crystal  symmetry  system  theory  remark  result
Si-O scission by OH⁻(aq) in SiF$_{3}$-OGa(OH)$_{2}$(H$_{2}$O) (Ga silicate cluster)  -  explicit solvation by 3 further H2O, 1 mol dm⁻³ etchant, by an associative mechanism  ωB97M-V/SMD//B3LYP-D4  this method missed its lab check; the vibrations don't confirm a saddle; the metal has fewer neighbors than in many solids, so may react far more easily than its film; the metal may hold too few waters; forms with a further bridge, which can be much lower, were left out  Gibbs energy barrier at 25 °C (largest rise from the reactants or any minimum reached first) 34.9 kJ/mol; log10 of the Eyring rate per bond in s⁻¹ (25 °C, 1 mol/L of etchant) 6.7
aluminum nitride (AlN)  -  titanium–germanium complex (Ti$_\text{Al}$–Ge$_\text{Al}$), charge -1, spin 1/2, about Cs symmetry, nucleus: Ti with 4 N at 1.88 to 2.20 Å and 1 Ge at 2.62 Å, part of the defect and with the most spin  PBEsol on HSE06 geometries  -  net spin on the atom (in its Voronoi cell) 0.726 electrons
uncovered (111) face of iridium  -  O atom (bonded to 3 Ir of the surface) of the adsorbed product of the step RuO4 → RuO3* + O*, adsorption density 0.98 nm⁻²  RPBE ΔSCF on r2SCAN+rVV10 geometries  its lab check passed, but had no case like this; the product may have lower forms  core-level O 1s binding energy (from the Fermi level, calibrated to one measured line) 530.23 eV
reaction Ru(CH2CHCH2)2(cod)* + O* → Ru(CH2CHCH2)(cod)* + CH2CHCH2O* on Ru(0001) precovered with 7.5 O per nm²  -  1.59 nm² cell, cod: 1,5-cyclooctadiene  optB88-vdW//rev-vdW-DF2  the same calculation in rev-vdW-DF2 missed its lab check on clean surfaces' barriers; the barrier may be too high, as the path starts above the reactants' lowest state; only an estimate, as no saddle converged  activation barrier from the separately adsorbed reactants 1.48 eV
monoclinic ZrO2  P21/c  Pt on Zr's site, net spin 2 μB at charge +2 and 1 μB at charge +1  HISS  the same atoms are lower as another defect  mass-weighted displacement ΔQ between the charge states (+2/+1) 1.73 amu^½ Å; largest displacement of an atom between the charge states (+2/+1) 0.15 Å
V_Ga near the interface of pseudomorphic Al$_{0.5}$Ga$_{0.5}$N on GaN(0001)  -  6.2 Å inside GaN from its Ga-polar (0001) interface with Al$_{0.5}$Ga$_{0.5}$N (interface 1), bonded to 4 N  DFT-HSE06  one site in one model; the defect moves or rebonds away from this site  net spin moment (charge state +4) 1 μB; shortest distance across the vacancy, N-N (charge state +4) 1.43 Å; largest Hirshfeld spin of one atom, on N (charge state +4) 0.41 μB
zero-bias MIM junction of FE Hf$_{0.5}$Zr$_{0.5}$O$_{2}$(001) (Pca2_1) with W(110) on both sides  -  8 cation planes thick, ordered alloy, bcc W strained to fit the film, abrupt single-domain model, polarization counted from cubic fluorite, with Ru in place of the metal of the electrode's first plane at its top interface, at the top electrode  LDA on r2SCAN+rVV10 geometries  the same calculation in r2SCAN+rVV10 missed its lab check; an electrode reconstructed; includes any change in the interface's bonding  change in the electron barrier on polarization switching (pointing away from the electrode minus toward it) -0.49 eV
clean Ni(111) single-crystal surface  -  ordered monolayer of the phosphonic acid C11H25O4P (R-PO(OH)2 → RPO3H* + ½ H2, R = 11-hydroxyundecyl), coverage 4.81 molecules nm⁻², 1 per surface cell  optB88-vdW on rev-vdW-DF2 geometries  not checked against measurements  reaction energy per molecule (from the uncoated surface and the gas, negative if favourable) -2.93 eV
reaction Al(C2H5)2(Cp)* → Al(C2H5)2* + (Cp)* on Al/Cu-terminated η2-CuAl(001) (axes b < c < a)  -  -  harmonic transition-state theory on rev-vdW-DF2  this method missed its lab check on barriers; an adsorbate's ring lies on the surface, and has nearly left its metal  log10 of the forward rate constant in s⁻¹ (200 °C) 10.7; log10 of the forward rate constant in s⁻¹ (300 °C) 11.2; log10 of the forward rate constant in s⁻¹ (400 °C) 11.6
SiH$_{3}$OC(CH$_{3}$)(CHC(CH$_{3}$)(O))* → acac* + SiH$_{3}$* on Pt(111)  -  acac: acetylacetonate  optB88-vdW//rev-vdW-DF2  the same calculation in rev-vdW-DF2 missed its lab check; a lower, chelated state may have been missed; the path may rise further; it probably has a faster way to split; only an estimate, as no saddle converged; further bonds break past the saddle; the top lies below the separated reactants or products  activation barrier from the adsorbed reactant -0.02 eV
OsAl  Pm-3m  Ti migration by the vacancy mechanism, on Al's site, paired with a vacancy of Al  PBEsol on r2SCAN geometries  not checked against measurements; in the lowest pair an atom of Os has filled the Al vacancy and left its own site empty  solute-vacancy binding energy (positive if they attract) -0.03 eV
first reaction intermediate as aqueous H$_{2}$O$_{2}$ oxidizes the Ga-As bond of Ga(OH)$_{2}$(H$_{2}$O)-AsH$_{2}$ (a GaAs cluster model)  -  1 further explicit water, etchant at 1 mol/L, multistep oxidation; at this point: with the bond whole and a new group other than water on the metal  B3LYP-D4/C-PCM  -  Ga-As distance (bond to the leaving group) 2.419 Å
In-Zn-O in the amorphous phase (In:Zn at. ratio 5:1)  -  O atom (bonded to 3 In at 2.01 to 2.16 Å), undefected host, quenched structure no. 5  DFT-r2SCAN  such values missed their lab check; a learned potential made the glass  quadrupole coupling C_Q of ¹⁷O -2.98 MHz; field-gradient asymmetry η 0.62
α-cristobalite SiO$_{2}$(101) surface with 4.9 single silanol groups per nm²  -  band of the Si-O stretch of OH bonded to Si (mixed with the motion of the slab's own bonds; the lower in wavenumber of 2 such; one mode per cell) at the reacting site before the step Al-O-H* + Hf(NMe2)4 → Al-O-Hf(NMe2)3* + HNMe2 (earlier: AlMe3 monomer binds at O-H and loses Me as CH4, then H2O replaces the grafted group's Me with OH, releasing CH4 (twice)), 1.6 nm² surface cell  DFT-PBEsol  -  mean length of the stretching bonds 1.651 Å
molybdenum nitride (Mo$_{2}$N)  I4$_{1}$/amd, #141  potassium atom occupying a molybdenum lattice site  RPBE on r2SCAN geometries  not checked against measurements; the host's order may not be its lowest; the perfect host can distort, which makes this less sure  solution energy (against bulk K and bulk Mo) 3.15 eV
Ta(CH$_{3}$O)$_{4}$(NH$_{2}$)* → Ta(CH$_{3}$OH)(CH$_{3}$O)$_{3}$(NH)* on the N-terminated ε-TaN(10$\bar{1}$1) surface  -  -  rev-vdW-DF2  -  N-H distance in the transition state (breaking bond) 1.30 Å; O-H distance in the transition state (forming bond) 1.23 Å; magnitude of the transition state's imaginary frequency (rigid slab) 1152 cm-1; net Bader charge on the adsorbate in the transition state -0.89 e; zero-point correction to the forward barrier -0.13 eV
near-surface N out-diffusion in Cu(100)  -  5.1 N/nm² adlayer (3/cell), weakest-bound atom, 2.15–4.3 Å deep → subsurface ≤ 2.15 Å deep, most stable site of each range, rest on the surface  BEEF-vdW + harmonic transition-state theory on rescaled rev-vdW-DF2 geometries and vibrations  not checked against measurements  log10 of the rate constant in s⁻¹ (200 °C) 3.0; log10 of the rate constant in s⁻¹ (300 °C) 4.8; log10 of the rate constant in s⁻¹ (400 °C) 6.0
zinc selenide (ZnSe)  -  iridium atom occupying a zinc lattice site  DFT-HSE06  -  zero phonon line (electron capture at charge +1) 1.76 eV; relaxation energy (electron capture at charge +1) 0.29 eV; mean phonon energy (electron capture at charge +1) 25 meV; lower bound on the Huang Rhys factor (electron capture at charge +1) 11.6; classical barrier to nonradiative capture (electron capture at charge +1) 1.82 eV; emission peak if radiative (electron capture at charge +1) 1.46 eV
amorphous Ga-Zn oxide (Ga:Zn = 1:2)  -  Zn atom (neighbours O at 1.86, 1.99 and 2.07 Å; H at 1.67 Å; nearest metal Zn at 2.56 Å; 1.67 Å from the defect) at an O vacancy holding two H (charge 0; as two H on metals; the missing O was bonded to 1 Ga and 3 Zn; nearest metals Zn at 2.0 Å, Ga at 2.2 Å, Zn at 2.3 Å, Zn at 2.3 Å and Ga at 3.3 Å)  HSE06 on r2SCAN geometries  such values missed their lab check; a learned potential made the glass  quadrupole coupling C_Q of ⁶⁷Zn -27.4 MHz; field-gradient asymmetry η 0.63
amorphous In-Ga-Zn oxide (In:Ga:Zn = 2:1:2)  -  O atom (bonded to 1 In and 3 Zn; 3.32 Å from the defect) at interstitial H (charge +1; as a hydroxyl; nearest metals Zn at 2.4 Å, In at 2.7 Å, In at 2.7 Å, In at 2.8 Å and Zn at 2.9 Å)  DFT-r2SCAN  such values missed their lab check; a learned potential made the glass  quadrupole coupling C_Q of ¹⁷O 3.36 MHz; field-gradient asymmetry η 0.20
Re_n cluster (n = 2) adsorbed on a 1T-phase PtSe$_{2}$ monolayer  -  energetically preferred 3D or upright adsorption geometry  r2SCAN+rVV10  -  shortest Re-Re distance within the cluster 2.17 Å; shortest distance to a surface Se atom 2.45 Å; net Bader charge on the cluster 0.51 e; net Hirshfeld spin moment on the cluster 2.1 μB; adhesion energy against the free cluster frozen in this shape (positive if bound) 3.51 eV
amorphous In-Ga-Zn oxide (In:Ga:Zn = 2:1:3)  -  O atom (bonded to 1 In, 1 Ga and 2 Zn; 2.72 Å from the defect) at an O vacancy (charge +2; the missing O was bonded to 3 In and 1 Zn; nearest metals In at 2.2 Å, Zn at 2.4 Å, In at 2.4 Å, In at 2.5 Å and Zn at 2.8 Å)  DFT-r2SCAN  not checked against measurements; a learned potential made the glass; without the cell's charged background, about 0.2 eV higher per unit of positive charge; with the core hole its sign may differ  initial-state O 1s binding-energy shift (relative to its element's mean in the defect-free film) 0.85 eV; initial-state O 1s binding-energy shift (relative to the same atom without the defect) 0.41 eV
RuAl intermetallic  Pm$\bar{3}$m, #221  Cu_Ru-N_i pair, CsCl structure type, 108-site supercell model, r = 4.69 Å, 1 common host neighbor, N next to 2 Al and 4 Ru  DFT-r2SCAN  -  change in the relaxation volume on pairing 0.0 Å³; largest displacement of a host atom 0.33 Å; Bader charge of Cu -0.70 e; shortest Cu-Al distance 2.63 Å; displacement of Cu off the lattice site 0.02 Å; Bader charge of N -1.69 e
a Si vacancy with added 2 H near the interface of pseudomorphic Si0.75Ge0.25 on Si(001)  -  3.4 Å into the Si from interface 1  DFT-HSE06  one site in one model; this method missed its lab check  transition level above valence band of Si0.75Ge0.25 (0/-1) 0.63 eV
ordered Hf$_{0.5}$Zr$_{0.5}$O$_{2}$  Pc, #7  iron atom occupying a hafnium lattice site, polar orthorhombic phase, Hf and Zr in alternate (001) planes, charge +1, spin 5/2, about C1 symmetry, nucleus: O with 1 Fe at 2.07 Å, 1 Hf at 2.09 Å and 2 Zr at 2.11 to 2.25 Å, 2.07 Å from the atom with the most spin  DFT-HSE06  a lower, rearranged state exists  isotropic ¹⁷O hyperfine coupling a -11.8 MHz; axial ¹⁷O hyperfine coupling b (A∥ = a + 2b) -4.40 MHz; quadrupole coupling eQVzz/h of ¹⁷O -1.32 MHz; field-gradient asymmetry η 0.51; net spin on the atom (in its Voronoi cell) 0.128 electrons; net s spin on the atom (in its PAW sphere) 0.008 electrons
Co  Fm$\bar{3}$m, #225  self-supporting film (orientation (100), thickness 2.94 nm), conduction along [001] at 300 K, 17 atomic planes thick  RPBE on rescaled PBEsol geometries  not checked against measurements; a lower magnetic state may have been missed  ballistic conductance per width (Fermi level shifted by -0.2 eV) 51.7 G₀/nm; ballistic conductance per width (Fermi level shifted by -0.1 eV) 53.8 G₀/nm; ballistic conductance per width (Fermi level shifted by +0.1 eV) 57.5 G₀/nm; ballistic conductance per width (Fermi level shifted by +0.2 eV) 55.8 G₀/nm
InGaZnO$_{4}$ in a low-density amorphous state at 5.24 g/cm³  -  O atom (neighbours Zn at 1.86 Å (which has 3 O), Zn at 1.89 Å (4 O), In at 2.05 Å (5 O)), sample 8, generated by quenching, no defect introduced, smeared by 1 eV, energy axis anchored to the peak position measured for ZnO  r2SCAN with half a core hole  not checked against measurements; a learned potential made the glass  peak cross-section of the O K-edge absorption (1st of 2 peaks) 1.05 Mb; peak cross-section of the O K-edge absorption (2nd of 2 peaks) 0.51 Mb
hydroxylated wurtzite ZnO(0001), with 5.6 bridging OH per nm²  -  surface O atom (bonded to H and 2 Zn; accepting an H bond from O; 0.2 Å above the adsorbate-free surface's top heavy atom; one of 2 alike) beside intact adsorbed SiMe2(NMe2)2, coverage 0.92 per nm²  r2SCAN ΔSCF on r2SCAN+rVV10 geometries  its lab check passed, but had no case like this; the slab has an unscreened polarization field; a bond of the surface opens  final-state (screening) part of the O 1s shift (relative to the substrate's own line) 0.96 eV
amorphous 4:1:1 indium-gallium-zinc oxide  -  In atom (with a share of the trapped electrons; neighbours O at 2.13, 2.17, 2.22, 2.32 and 2.41 Å; nearest metal In at 2.89 Å; 2.69 Å from the defect) at interstitial H (charge -1; as a hydroxyl; nearest metals In at 2.6 Å, In at 2.7 Å, In at 2.7 Å, In at 2.7 Å and In at 2.7 Å)  r2SCAN ΔSCF  not checked against measurements; a learned potential made the glass; the structure isn't a minimum in HSE06; it may ionize in a larger cell; metals trap two of the electrons, and in HSE06 such forms are almost never as stable as charge +1; without the cell's charged background, about 0.2 eV higher per unit of positive charge  core-level In 3d binding-energy shift (relative to its element's mean in the defect-free film) -0.14 eV
bare Si0.5Ge0.5(100), with buckled dimers (p(2×2))  -  one impact of a neutral 35 eV Ar atom, incident along the normal, on a line that passes 0.80 Å from Ge at the top and 1.81 Å from Ge 1.5 Å below the top, slab at 0 K, depths below the host's highest atom, negative above it  r2SCAN molecular dynamics  one trajectory, not a mean  distance from the projectile to its nearest atom (at 1 fs) 3.85 Å; distance from the projectile to its nearest atom (at 6 fs) 3.22 Å; distance from the projectile to its nearest atom (at 11 fs) 2.60 Å; distance from the projectile to its nearest atom (at 16.2 fs) 2.01 Å; distance from the projectile to its nearest atom (at 21.8 fs) 1.54 Å; distance from the projectile to its nearest atom (at 23.1 fs) 1.49 Å
Ge dangling bond with two Ge and one O back bonds near the Ge(001)/GeO$_{2}$ interface  -  0.9 Å into the Ge from interface 1, total charge 0, reaction: Ge• + HF → Ge-F + H  HISS  one path at one site in one model; the path dips below its end; not checked against measurements  energy of the final state relative to the neutral dangling bond alone and HF in the gas 1.41 eV
SiC  P6$_{3}$mc, #186  P substituting for C at an a-type threading edge dislocation (TED), 4H polytype, b = 1/3⟨11-20⟩, line direction [0001], slip plane (1$\bar{1}$00), lowest-energy core found, defect spacing 10.1 Å along the line  HSE06 on r2SCAN geometries  the same calculation in r2SCAN missed its lab check in Si; may not be converged with the cell's size; a better reconstructed core would probably bind less  binding energy to the dislocation (positive if they attract, Fermi level 0.97 eV above the valence band) 3.82 eV; binding energy to the dislocation (positive if they attract, Fermi level 1.89 eV above the valence band) 4.30 eV